Relaxed structures from a DFT study of MeOH adsorbed on α-cristobalite SiO2(101) with 4.9 OCH3 per nm²

They can include metastable forms and reference structures, such as a clean host or a free molecule. Learned potentials proposed many of the starting structures, and made any amorphous part.

A slab (C9H36O65Si32), relaxed in r2SCAN+rVV10 with the first 40 atoms held:
142
Lattice="12.8567 0 0 -2.0524 12.6918 0 0 0 27" pbc="T T F"
H 7.08 2.814 5
H 3.353 5.987 5
H -0.375 9.16 5
H 8.755 12.333 5
H 1.73 0.184 5.474
H 10.859 3.357 5.474
H 7.132 6.53 5.474
H 3.405 9.703 5.474
O 5.86 1.102 6.332
O 2.133 4.275 6.332
O 11.262 7.448 6.332
O 7.535 10.621 6.332
Si 6.589 2.542 6.355
Si 2.862 5.715 6.355
Si -0.866 8.888 6.355
Si 8.264 12.061 6.355
Si 2.254 0.294 6.843
O 9.267 0.518 6.773
Si 11.383 3.467 6.843
O 5.539 3.691 6.773
Si 7.656 6.64 6.843
O 1.812 6.864 6.773
Si 3.929 9.813 6.843
O 10.941 10.037 6.773
O 0 2.816 6.898
O 9.129 5.989 6.898
O 5.402 9.162 6.898
O 1.675 12.335 6.898
Si 5.232 0.017 7.345
O 2.383 1.84 7.29
Si 1.505 3.19 7.345
O 11.512 5.013 7.29
Si 10.634 6.363 7.345
O 7.785 8.186 7.29
Si 6.907 9.536 7.345
O 4.058 11.358 7.29
O 7.806 2.577 7.414
O 4.078 5.75 7.414
O 0.351 8.923 7.414
O 9.48 12.096 7.414
Si 9.102 1.718 7.843
Si 5.377 4.892 7.844
Si 1.651 8.065 7.845
Si 10.779 11.238 7.843
O 10.408 2.671 7.867
O 6.68 5.846 7.865
O 2.953 9.02 7.864
O -0.775 12.193 7.866
O 5.266 0.655 8.829
O 1.538 3.815 8.837
O 10.664 6.993 8.833
O 6.942 10.172 8.83
O 8.883 1.116 9.323
O 5.178 4.291 9.327
O 1.457 7.471 9.332
O 10.58 10.64 9.329
Si 4.699 0.368 10.311
O 0.219 2.123 10.319
Si 0.979 3.55 10.327
O 9.341 5.292 10.304
Si 10.099 6.72 10.32
O 5.608 8.463 10.275
Si 6.366 9.89 10.311
O 1.907 11.621 10.277
O 3.661 1.528 10.734
O -0.047 4.72 10.741
O 9.068 7.888 10.736
O 5.336 11.06 10.724
Si 9.495 1.266 10.809
Si 5.789 4.449 10.815
Si 2.062 7.638 10.823
Si -1.687 10.804 10.822
O 10.963 0.596 10.876
O 7.259 3.787 10.902
O 3.529 6.973 10.925
O -0.214 10.153 10.938
O 9.65 2.818 11.23
O 5.923 6.003 11.232
O 2.196 9.196 11.229
O -1.553 12.358 11.246
Si 12.465 1.014 11.312
Si 8.773 4.175 11.32
Si 5.051 7.362 11.318
Si 1.308 10.542 11.32
O 5.903 0.402 11.388
O 2.187 3.568 11.4
O 11.309 6.754 11.389
O 7.571 9.921 11.387
O 8.518 0.502 11.843
Si 3.495 2.722 11.819
O 4.805 3.673 11.832
Si -0.239 5.916 11.82
O 1.068 6.871 11.836
Si 8.874 9.078 11.819
O 10.184 10.035 11.841
Si 5.151 12.241 11.817
O 12.502 1.641 12.807
O 8.872 4.781 12.818
O 5.172 8.007 12.794
O 1.434 11.154 12.813
O 3.251 2.171 13.319
O -0.506 5.376 13.319
O 8.611 8.539 13.318
O 4.871 11.687 13.308
H -0.446 10.739 13.62
H 9.806 6.89 13.747
H 6.16 10.111 13.747
H 0.064 12.447 13.664
H 4.592 0.644 13.789
H 0.679 3.729 13.783
H 2.748 7.929 13.847
C 0.404 11.414 13.762
H 10.856 0.956 13.876
C 11.95 0.954 13.923
H 8.498 3.116 14.021
H 10.193 3.674 13.968
C 9.148 3.994 13.972
H 4.819 6.36 14.032
H 6.482 7.005 14.044
C 5.424 7.271 13.99
H 10.247 12.609 13.968
C 4.292 1.635 14.136
H 5.165 2.292 14.134
C 0.502 4.754 14.116
H 1.441 5.314 14.068
C 9.613 7.9 14.11
H 10.547 8.47 14.094
H 3.139 10.235 14.07
C 5.882 11.092 14.132
H 6.768 11.732 14.17
H 1.276 8.821 14.271
C 2.289 8.568 14.608
H 12.269 1.474 14.827
H 8.968 4.617 14.848
H 5.157 7.914 14.828
H 0.823 11.254 14.756
O 3.071 9.715 14.882
H 0.148 4.746 15.147
H 9.243 7.856 15.134
H 5.462 10.981 15.129
H 3.906 1.559 15.153
H 2.211 8.003 15.538

A slab (C9H36O65Si32), relaxed in r2SCAN+rVV10 with the first 40 atoms held:
142
Lattice="12.8567 0 0 -2.0524 12.6918 0 0 0 27" pbc="T T F"
H 7.08 2.814 5
H 3.353 5.987 5
H -0.375 9.16 5
H 8.755 12.333 5
H 1.73 0.184 5.474
H 10.859 3.357 5.474
H 7.132 6.53 5.474
H 3.405 9.703 5.474
O 5.86 1.102 6.332
O 2.133 4.275 6.332
O 11.262 7.448 6.332
O 7.535 10.621 6.332
Si 6.589 2.542 6.355
Si 2.862 5.715 6.355
Si -0.866 8.888 6.355
Si 8.264 12.061 6.355
Si 2.254 0.294 6.843
O 9.267 0.518 6.773
Si 11.383 3.467 6.843
O 5.539 3.691 6.773
Si 7.656 6.64 6.843
O 1.812 6.864 6.773
Si 3.929 9.813 6.843
O 10.941 10.037 6.773
O 0 2.816 6.898
O 9.129 5.989 6.898
O 5.402 9.162 6.898
O 1.675 12.335 6.898
Si 5.232 0.017 7.345
O 2.383 1.84 7.29
Si 1.505 3.19 7.345
O 11.512 5.013 7.29
Si 10.634 6.363 7.345
O 7.785 8.186 7.29
Si 6.907 9.536 7.345
O 4.058 11.358 7.29
O 7.806 2.577 7.414
O 4.078 5.75 7.414
O 0.351 8.923 7.414
O 9.48 12.096 7.414
Si 9.105 1.718 7.842
Si 5.376 4.89 7.842
Si 1.651 8.065 7.848
Si 10.777 11.239 7.841
O 10.407 2.675 7.865
O 6.678 5.848 7.866
O 2.953 9.021 7.864
O -0.773 12.19 7.866
O 5.266 0.641 8.837
O 1.539 3.832 8.828
O 10.663 7.001 8.83
O 6.933 10.159 8.836
O 8.912 1.113 9.324
O 5.179 4.273 9.319
O 1.468 7.474 9.337
O 10.557 10.647 9.324
Si 4.721 0.387 10.334
O 0.227 2.124 10.286
Si 0.974 3.557 10.315
O 9.306 5.323 10.292
Si 10.092 6.735 10.315
Si 6.377 9.919 10.331
O 5.601 8.502 10.359
O 1.942 11.637 10.358
O 3.682 1.551 10.738
O -0.066 4.714 10.734
O 9.074 7.914 10.732
O 5.365 11.106 10.736
Si 9.539 1.292 10.802
Si 5.795 4.439 10.802
Si 2.053 7.633 10.837
O -0.2 10.13 10.845
Si -1.665 10.802 10.799
O 11.003 0.621 10.89
O 7.262 3.773 10.9
O 3.529 6.984 10.947
O 9.685 2.855 11.187
O 5.945 6.005 11.178
O -1.512 12.353 11.23
Si 12.517 1.016 11.31
Si 8.775 4.184 11.303
Si 5.056 7.341 11.336
O 2.183 9.185 11.265
Si 1.293 10.532 11.334
O 5.935 0.45 11.401
O 2.187 3.591 11.382
O 11.298 6.748 11.387
O 7.596 9.958 11.391
O 8.554 0.552 11.843
Si 3.49 2.747 11.816
O 4.804 3.698 11.837
Si -0.252 5.905 11.82
O 1.059 6.853 11.834
Si 8.896 9.104 11.817
O 10.217 10.045 11.841
Si 5.189 12.295 11.823
O -0.255 1.644 12.8
O 8.872 4.779 12.807
O 1.263 11.164 12.824
O 5.174 7.86 12.877
O 3.216 2.206 13.313
O -0.528 5.363 13.314
O 8.624 8.566 13.315
O 4.95 11.749 13.325
H 6.661 6.593 13.611
H -0.583 10.651 13.642
H 9.784 6.885 13.719
H 4.327 0.505 13.766
H 0.847 3.867 13.779
H 3.503 8.313 13.776
H 6.095 10.088 13.823
H 10.158 3.529 13.854
C 5.736 7.071 13.936
C 0.485 10.592 13.876
H 6.947 11.645 13.926
H 1.09 0.633 14.005
C 0.029 0.889 13.972
H 5.167 2.051 14.04
C 9.169 3.981 13.95
H 0.771 9.551 14.049
H 10.236 12.664 14.014
C 4.203 1.537 14.1
H 8.419 3.196 14.087
C 9.613 7.895 14.096
H 10.559 8.444 14.087
C 5.991 11.141 14.09
C 0.497 4.83 14.156
H 1.337 5.526 14.229
H 5.017 6.318 14.267
O 2.838 8.339 14.479
H -0.216 1.509 14.834
H 9.16 4.637 14.821
H 5.957 7.747 14.762
H 0.678 11.171 14.78
H 3.264 10.35 14.857
H 3.861 1.548 15.135
H 0.064 4.693 15.148
H 9.243 7.843 15.12
H 5.721 11.224 15.143
C 3.21 9.381 15.365
H 4.176 9.183 15.847
H 2.449 9.432 16.144

A slab (C9H36O65Si32), relaxed in r2SCAN+rVV10 with the first 40 atoms held:
142
Lattice="12.8567 0 0 -2.0524 12.6918 0 0 0 27" pbc="T T F"
H 7.08 2.814 5
H 3.353 5.987 5
H -0.375 9.16 5
H 8.755 12.333 5
H 1.73 0.184 5.474
H 10.859 3.357 5.474
H 7.132 6.53 5.474
H 3.405 9.703 5.474
O 5.86 1.102 6.332
O 2.133 4.275 6.332
O 11.262 7.448 6.332
O 7.535 10.621 6.332
Si 6.589 2.542 6.355
Si 2.862 5.715 6.355
Si -0.866 8.888 6.355
Si 8.264 12.061 6.355
Si 2.254 0.294 6.843
O 9.267 0.518 6.773
Si 11.383 3.467 6.843
O 5.539 3.691 6.773
Si 7.656 6.64 6.843
O 1.812 6.864 6.773
Si 3.929 9.813 6.843
O 10.941 10.037 6.773
O 0 2.816 6.898
O 9.129 5.989 6.898
O 5.402 9.162 6.898
O 1.675 12.335 6.898
Si 5.232 0.017 7.345
O 2.383 1.84 7.29
Si 1.505 3.19 7.345
O 11.512 5.013 7.29
Si 10.634 6.363 7.345
O 7.785 8.186 7.29
Si 6.907 9.536 7.345
O 4.058 11.358 7.29
O 7.806 2.577 7.414
O 4.078 5.75 7.414
O 0.351 8.923 7.414
O 9.48 12.096 7.414
Si 9.104 1.718 7.842
Si 5.376 4.89 7.842
Si 1.651 8.065 7.848
Si 10.777 11.239 7.841
O 10.407 2.675 7.865
O 6.678 5.848 7.866
O 2.953 9.021 7.864
O -0.773 12.19 7.866
O 5.266 0.642 8.837
O 1.539 3.832 8.828
O 10.662 6.999 8.831
O 6.933 10.16 8.836
O 8.911 1.112 9.324
O 5.179 4.272 9.319
O 1.469 7.474 9.337
O 10.557 10.648 9.325
Si 4.72 0.387 10.334
O 0.223 2.126 10.284
Si 0.972 3.558 10.314
O 9.303 5.325 10.297
Si 10.091 6.736 10.316
Si 6.376 9.92 10.33
O 5.599 8.503 10.357
O 1.939 11.639 10.356
O 3.681 1.553 10.737
O -0.066 4.716 10.733
O 9.074 7.917 10.732
O 5.363 11.107 10.734
Si 9.538 1.292 10.802
Si 5.794 4.439 10.803
Si 2.053 7.635 10.837
O -0.202 10.132 10.849
Si -1.667 10.804 10.801
O 11.002 0.62 10.892
O 7.26 3.772 10.903
O 3.529 6.985 10.949
O 9.684 2.854 11.185
O 5.945 6.005 11.176
O -1.514 12.355 11.232
Si 12.515 1.018 11.31
Si 8.774 4.184 11.306
Si 5.056 7.342 11.335
O 2.184 9.188 11.262
Si 1.293 10.534 11.334
O 5.933 0.45 11.401
O 2.184 3.591 11.382
O 11.296 6.748 11.388
O 7.594 9.958 11.392
O 8.552 0.553 11.843
Si 3.488 2.747 11.816
O 4.801 3.7 11.837
Si -0.252 5.907 11.82
O 1.058 6.856 11.834
Si 8.895 9.106 11.817
O 10.214 10.048 11.842
Si 5.187 12.295 11.823
O -0.257 1.651 12.798
O 8.871 4.772 12.812
O 1.266 11.165 12.825
O 5.179 7.861 12.876
O 3.215 2.205 13.313
O -0.525 5.366 13.315
O 8.623 8.566 13.315
O 4.946 11.747 13.324
H 6.659 6.586 13.611
H -0.582 10.667 13.645
H 9.776 6.883 13.726
H 4.321 0.503 13.77
H 10.177 3.52 13.834
H 0.866 3.886 13.784
H 3.501 8.302 13.769
H 6.1 10.09 13.82
C 9.19 3.972 13.949
C 5.735 7.066 13.934
C 0.485 10.596 13.875
H 6.94 11.653 13.939
H 1.075 0.669 14.039
C 0.009 0.897 13.975
H 5.166 2.048 14.037
H 0.761 9.552 14.043
H 10.24 12.657 13.994
C 4.201 1.537 14.1
H 8.442 3.187 14.098
C 9.614 7.897 14.095
H 10.564 8.439 14.072
C 5.985 11.141 14.093
C 0.503 4.845 14.16
H 1.335 5.55 14.235
H 5.012 6.315 14.26
O 2.832 8.325 14.468
H 12.578 1.506 14.832
H 9.197 4.627 14.821
H 5.955 7.739 14.763
H 0.687 11.168 14.781
H 3.259 10.332 14.864
H 3.86 1.553 15.136
H 9.252 7.858 15.123
H 5.707 11.216 15.144
H 0.069 4.701 15.15
C 3.2 9.358 15.364
H 4.162 9.154 15.851
H 2.434 9.405 16.139

A slab (C9H36O65Si32), relaxed in r2SCAN+rVV10 with the first 40 atoms held:
142
Lattice="12.8567 0 0 -2.0524 12.6918 0 0 0 27" pbc="T T F"
H 7.08 2.814 5
H 3.353 5.987 5
H -0.375 9.16 5
H 8.755 12.333 5
H 1.73 0.184 5.474
H 10.859 3.357 5.474
H 7.132 6.53 5.474
H 3.405 9.703 5.474
O 5.86 1.102 6.332
O 2.133 4.275 6.332
O 11.262 7.448 6.332
O 7.535 10.621 6.332
Si 6.589 2.542 6.355
Si 2.862 5.715 6.355
Si -0.866 8.888 6.355
Si 8.264 12.061 6.355
Si 2.254 0.294 6.843
O 9.267 0.518 6.773
Si 11.383 3.467 6.843
O 5.539 3.691 6.773
Si 7.656 6.64 6.843
O 1.812 6.864 6.773
Si 3.929 9.813 6.843
O 10.941 10.037 6.773
O 0 2.816 6.898
O 9.129 5.989 6.898
O 5.402 9.162 6.898
O 1.675 12.335 6.898
Si 5.232 0.017 7.345
O 2.383 1.84 7.29
Si 1.505 3.19 7.345
O 11.512 5.013 7.29
Si 10.634 6.363 7.345
O 7.785 8.186 7.29
Si 6.907 9.536 7.345
O 4.058 11.358 7.29
O 7.806 2.577 7.414
O 4.078 5.75 7.414
O 0.351 8.923 7.414
O 9.48 12.096 7.414
Si 9.104 1.718 7.845
Si 5.376 4.89 7.843
Si 1.65 8.066 7.846
Si 10.777 11.238 7.841
O 10.407 2.674 7.865
O 6.678 5.848 7.866
O 2.954 9.02 7.865
O -0.774 12.191 7.867
O 5.266 0.652 8.83
O 1.539 3.828 8.83
O 10.668 7 8.83
O 6.934 10.158 8.837
O 8.908 1.114 9.328
O 5.182 4.275 9.321
O 1.463 7.48 9.337
O 10.559 10.641 9.322
Si 4.733 0.386 10.33
O 0.236 2.117 10.298
Si 0.984 3.549 10.319
O 9.332 5.309 10.295
Si 10.104 6.729 10.317
Si 6.39 9.914 10.335
O 1.966 11.629 10.342
O 5.62 8.494 10.366
O 3.684 1.538 10.747
O -0.058 4.703 10.745
O 9.081 7.901 10.738
O 5.373 11.092 10.749
Si 9.54 1.28 10.806
Si 5.803 4.436 10.804
Si 2.063 7.632 10.831
O -0.181 10.126 10.822
Si -1.65 10.792 10.792
O 11.008 0.611 10.873
O 7.271 3.773 10.895
O 3.538 6.982 10.924
O 9.687 2.841 11.201
O 5.947 5.999 11.191
O -1.504 12.343 11.223
Si 12.518 0.999 11.307
Si 8.785 4.177 11.305
Si 5.059 7.338 11.339
O 2.186 9.176 11.287
Si 1.307 10.535 11.323
O 5.958 0.46 11.38
O 2.199 3.588 11.382
O 11.315 6.752 11.385
O 7.617 9.954 11.387
Si 3.498 2.738 11.821
O 4.815 3.687 11.838
Si -0.243 5.902 11.82
O 1.076 6.843 11.836
Si 8.915 9.099 11.816
O 10.243 10.027 11.838
Si 5.191 12.287 11.831
O 8.568 0.531 11.853
O 12.586 1.607 12.807
O 8.881 4.783 12.805
O 1.272 11.181 12.804
O 5.153 7.848 12.883
O 3.223 2.207 13.321
O -0.515 5.375 13.323
O 8.644 8.566 13.317
O 4.897 11.749 13.319
H 0.602 3.673 13.746
H 6.786 6.84 13.693
H 9.819 6.899 13.734
H 6.189 10.16 13.713
H 4.343 0.504 13.755
H 0.621 9.448 13.779
H 10.063 3.461 13.887
C 5.743 7.056 13.925
C 0.609 10.536 13.888
H -0.429 10.877 13.942
H 1.095 0.625 14.013
C 0.024 0.836 13.967
C 9.105 3.982 13.962
H 3.87 8.942 13.97
H 10.269 12.587 13.977
C 4.208 1.529 14.104
H 5.168 2.052 14.063
H 8.303 3.25 14.095
C 0.473 4.697 14.1
H 1.436 5.214 14.052
H 5.193 6.121 14.054
H 2.065 7.555 14.11
C 9.636 7.908 14.105
H 10.576 8.468 14.097
C 5.86 11.105 14.151
H 6.731 11.748 14.302
H 12.594 1.425 14.839
H 9.127 4.647 14.825
H 5.686 7.641 14.842
O 3.332 9.088 14.761
H 1.136 10.791 14.806
C 2.602 7.899 15.001
H 3.856 1.518 15.136
H 0.128 4.686 15.134
H 9.262 7.859 15.128
H 5.38 10.903 15.107
H 3.242 7.082 15.357
H 1.87 8.116 15.78

A slab (C8H32O64Si32), relaxed in r2SCAN+rVV10 with the first 40 atoms held:
136
Lattice="12.8567 0 0 -2.0524 12.6918 0 0 0 27" pbc="T T F"
H 7.08 2.814 5
H 3.353 5.987 5
H -0.375 9.16 5
H 8.755 12.333 5
H 1.73 0.184 5.474
H 10.859 3.357 5.474
H 7.132 6.53 5.474
H 3.405 9.703 5.474
O 5.86 1.102 6.332
O 2.133 4.275 6.332
O 11.262 7.448 6.332
O 7.535 10.621 6.332
Si 6.589 2.542 6.355
Si 2.862 5.715 6.355
Si -0.866 8.888 6.355
Si 8.264 12.061 6.355
Si 2.254 0.294 6.843
O 9.267 0.518 6.773
Si 11.383 3.467 6.843
O 5.539 3.691 6.773
Si 7.656 6.64 6.843
O 1.812 6.864 6.773
Si 3.929 9.813 6.843
O 10.941 10.037 6.773
O 0 2.816 6.898
O 9.129 5.989 6.898
O 5.402 9.162 6.898
O 1.675 12.335 6.898
Si 5.232 0.017 7.345
O 2.383 1.84 7.29
Si 1.505 3.19 7.345
O 11.512 5.013 7.29
Si 10.634 6.363 7.345
O 7.785 8.186 7.29
Si 6.907 9.536 7.345
O 4.058 11.358 7.29
O 7.806 2.577 7.414
O 4.078 5.75 7.414
O 0.351 8.923 7.414
O 9.48 12.096 7.414
Si 9.105 1.718 7.844
Si 5.377 4.891 7.844
Si 1.65 8.064 7.844
Si 10.779 11.237 7.844
O 10.407 2.675 7.865
O 6.679 5.848 7.865
O 2.952 9.021 7.865
O -0.775 12.193 7.865
O 5.26 0.654 8.83
O 1.532 3.827 8.831
O 10.662 7 8.83
O 6.935 10.173 8.831
O 8.912 1.116 9.328
O 5.182 4.288 9.327
O 1.457 7.462 9.328
O 10.585 10.634 9.327
Si 4.69 0.406 10.319
O 0.188 2.161 10.32
Si 0.963 3.579 10.319
O 9.318 5.334 10.319
Si 10.092 6.753 10.319
O 5.591 8.507 10.32
Si 6.365 9.925 10.319
O 1.863 11.679 10.318
O 3.67 1.587 10.724
O -0.057 4.76 10.725
O 9.072 7.933 10.724
O 5.345 11.106 10.725
Si 9.519 1.293 10.816
Si 5.791 4.464 10.813
Si 2.065 7.638 10.815
Si -1.663 10.81 10.813
O 10.985 0.626 10.923
O 7.257 3.796 10.917
O 3.53 6.971 10.921
O -0.198 10.142 10.918
O 9.666 2.855 11.203
O 5.94 6.026 11.199
O 2.212 9.2 11.202
O -1.514 12.373 11.199
Si 12.503 1.022 11.324
Si 8.773 4.196 11.322
Si 5.048 7.368 11.323
Si 1.319 10.541 11.322
O 5.901 0.444 11.387
O 2.175 3.617 11.387
O 11.304 6.79 11.386
O 7.577 9.963 11.387
O 8.52 0.551 11.844
Si 3.48 2.772 11.813
O 4.794 3.723 11.844
Si -0.247 5.946 11.814
O 1.066 6.896 11.844
Si 8.883 9.119 11.814
O 10.196 10.069 11.844
Si 5.155 12.291 11.814
O -0.239 1.604 12.832
O 8.879 4.783 12.828
O 5.16 7.951 12.831
O 1.426 11.129 12.828
O 3.204 2.224 13.308
O -0.524 5.397 13.308
O 8.607 8.569 13.308
O 4.879 11.742 13.308
H 4.383 0.559 13.722
H 0.654 3.732 13.72
H 9.785 6.904 13.722
H 6.058 10.077 13.721
H 1.03 0.299 13.835
H 6.413 6.642 13.848
H 10.102 3.464 13.868
H 2.671 9.823 13.86
C 0.07 0.802 13.968
C 9.142 3.976 13.971
C 5.451 7.145 13.968
C 1.707 10.325 13.97
H 12.146 0.055 14.145
C 4.195 1.567 14.096
H 5.133 2.13 14.095
H 8.35 3.235 14.121
C 0.467 4.739 14.096
H 1.404 5.302 14.095
H 4.668 6.398 14.132
C 9.6 7.913 14.096
H 10.538 8.475 14.091
H 0.924 9.577 14.127
C 5.871 11.085 14.096
H 6.809 11.648 14.092
H 0.132 1.464 14.832
H 9.181 4.635 14.839
H 5.5 7.804 14.835
H 1.746 10.986 14.836
H 3.818 1.51 15.118
H 0.088 4.681 15.117
H 9.224 7.858 15.118
H 5.495 11.03 15.117
